{"formula": "C₉H₆CrO₃ ((benzene)tricarbonylchromium)", "sg": "P2₁/m, no. 11", "case": "at p = 3 GPa", "xc": "HSE06+D3", "theoretical smallest direct gap [eV]": 4.300}
{"formula": "ordered Mg₀.₅Zn₀.₅S₀.₅Te₀.₂₅Se₀.₂₅", "sg": "Pm, no. 6", "xc": "SOGGA11-X", "theoretical smallest direct gap [eV]": 3.880, "median optical transition energy E_med [eV]": 8.720}